DFT results

optB88-vdW run on MoW3Se5Te3 [P3m1], neutral tellurium on the tungsten site (site 2 of 3), vs. pure elements, 36 atoms/cell finished: formation energy = 3.36 eV
LAK run on CSi5 [P-6m2], neutral carbon vacancy, 36-atom cell, C-rich growth conditions (remark: doubtful: it includes the strain energy of another functional's geometry) finished: formation energy = 0.49 eV
PBE run on hcp Ag [P63/mmc], neutral boron interstitial defect, referenced to the elemental phases, 36 atoms per supercell, biaxial ε∥ = -0.75% in (0001) (remark: doubtful) finished: formation energy = 2.19 eV
SevenNet-l3i5 (machine-learned potential) run on Mo2S2SeTe [P3m1], neutral sulfur on the selenium site, vs. pure elements, 24 atoms/cell (remark: doubtful: it includes the strain energy of another functional's geometry) finished: formation energy = -0.27 eV